aluminum at a Σ = 7 (111) twist boundary in an fcc copper bicrystal (1.16 nm² per solute atom) was studied in PBEsol (remark: the same calculation in r2SCAN missed its lab check), where its energy change on moving the solute from a substitutional site in bulk Cu to the most stable segregation site equals -0.08 eV.

Within r²SCAN, an N vacancy in the near-interface region of SiO2 on polar-face Al0.25Ga0.75N (1.3 Å into the Al0.25Ga0.75N from interface 1, the metal face, (0001), of Al0.25Ga0.75N against SiO2, total charge +2, reaction: H in the N vacancy → the vacancy + H on a nearby anion) (remark: one path at one site in one model; may include a change elsewhere in the stack; only H's modes are counted; not checked against measurements) is found to have a zero-point energy of the transition state minus that of the reactant state, with hydrogen of -0.047 eV, a change in forward barrier height due to zero-point energy, deuterated of -0.033 eV, a zero-point correction to the reverse barrier with hydrogen of -0.169 eV, a ΔZPE‡_rev (D) of -0.119 eV, a reaction-energy shift from zero-point motion for ¹H of 0.122 eV and a reaction ZPE change, products minus reactants, with D of 0.086 eV.

Within r2SCAN-D4//ωB97X-D3(BJ), dissociative ionization of gaseous AgH by electron impact to give Ag + H⁺ + 2 e⁻ (remark: not checked against measurements) is found to have a 0 K thermochemical limit for the reaction of 15.94 eV.

A Zn atom (bonded to 4 O at 1.90 to 2.05 Å) in amorphous InGaZnO4 (a-InGaZnO4) (pristine structure from quench run 3) was studied in HSE06 on r2SCAN geometries (remark: such values missed their lab check; a learned potential made the glass), where its C_Q(⁶⁷Zn) equals 22.2 MHz.

A C atom (in CH3O2S; bonded to 3 H and S) of reacted MeSO3H (split into CH3O2S (on W) and OH (on W)) on bare W(110) (coverage 0.88 per nm²) was studied in r2SCAN ΔSCF on r2SCAN+rVV10 geometries (remark: its lab check passed, but had no case like this; other products may be lower), where its C 1s core-level binding energy relative to EF (calibrated against one experimental peak) equals 285.17 eV.

the reaction Ti(N(CH3)2)3* → Ti(N(CH3)2)2* + N(CH3)2* on Si-terminated TiSi(210) (axes b < c < a) was studied in harmonic transition-state theory on RPBE//rev-vdW-DF2, where its log10 of the rate constant of the forward reaction in s⁻¹ at 200 °C equals 7.5, its log10 of the rate constant of the forward reaction in s⁻¹ at 300 °C equals 8.7, its log10 of the rate constant of the forward reaction in s⁻¹ at 400 °C equals 9.5 and its log10 of the reverse rate coefficient in s⁻¹ per surface site at 300 °C, for unit coverages of the reacting species equals 12.4.

Within LAK on r2SCAN geometries, an O atom (bonded to 1 In and 2 Ga at 1.82 to 2.11 Å) in amorphous multicomponent oxide with In, Ga and Zn cations in a mole ratio of 2:1:1 (pristine structure from quench run 3) (remark: such values missed their lab check; a learned potential made the glass) is found to have a C_Q (e²qQ/h) of ¹⁷O of 3.07 MHz.

Within PBEsol, polar Pca2₁ Hf0.5Zr0.5O2 containing Y on 6.25% of cation sites together with compensating O-site vacancies on 1.56% of O sites (biaxially strained (+3%) (111) film, one Hf15Zr15Y2O63 special quasi-random supercell, monodomain state, direction 1 the long axis and direction 3 the polar axis, with P measured from fluorite) (remark: not checked against measurements) is found to have a clamped-film piezoelectric coefficient d33,f along the film normal of 2.72 pm/V.